Computed values

PBEsol on HSE06 geometries predicts that the S_N–Va_N center in wurtzite gallium mononitride (charge +1, spin 1/2, about C1 symmetry, nucleus: S with 4 Ga at 2.26 to 2.34 Å, part of the defect, 3.61 Å from the atom with the most spin) (remark: the isotropic part lacks core polarization) has an isotropic hyperfine parameter a for ³³S of 0.34 MHz and a ³³S axial hyperfine coupling constant b (where A∥ = a + 2b) of -0.18 MHz.

DD-PBE0 on HSE06 geometries gives the S_O–S_O center in monoclinic hafnium(IV) oxide (charge -1, spin 1/2, on the O site with 3 Hf at a mean 2.08 Å and the O site with 3 Hf at a mean 2.08 Å, about C1 symmetry, nucleus: S with 4 Hf at 2.40 to 3.09 Å and 1 O at 2.72 Å, part of the defect, 2.41 Å from the atom with the most spin) (remark: the isotropic part lacks core polarization) an isotropic hyperfine parameter a for ³³S of 2.27 MHz and a ³³S axial hyperfine coupling constant b (where A∥ = a + 2b) of -0.27 MHz.

hybrid DFT (HSE06) gives S on O's site next to Zr on Si's site in alpha-quartz SiO2 (P3221) (charge +3, spin 1/2, about C1 symmetry, nucleus: S with 1 O at 1.58 Å and 1 Si at 2.34 Å, part of the defect and with the most spin) (remark: the isotropic part lacks core polarization) an isotropic hyperfine parameter a for ³³S of 35.4 MHz and a ³³S axial hyperfine coupling constant b (where A∥ = a + 2b) of 80.6 MHz.

hybrid DFT (HSE06) predicts that the Cu_Zn–S_O center in wurtzite zinc monoxide (charge +2, spin 1/2, about C1 symmetry, nucleus: S with 1 O at 1.65 Å, 1 Cu at 2.18 Å and 2 Zn at 2.38 to 2.41 Å, part of the defect, 2.18 Å from the atom with the most spin) (remark: the isotropic part lacks core polarization) has an isotropic hyperfine parameter a for ³³S of 42.7 MHz and a ³³S axial hyperfine coupling constant b (where A∥ = a + 2b) of 22.4 MHz.

DD-PBE0 on HSE06 geometries gives S_Si in 4H-carborundum (4H polytype, charge -1, spin 1/2, on the quasi-cubic site of Si, about Cs symmetry, nucleus: S with 3 C at 1.87 to 1.92 Å, part of the defect, 1.91 Å from the atom with the most spin) (remark: the isotropic part lacks core polarization) an isotropic hyperfine parameter a for ³³S of 683 MHz and a ³³S axial hyperfine coupling constant b (where A∥ = a + 2b) of 9.38 MHz.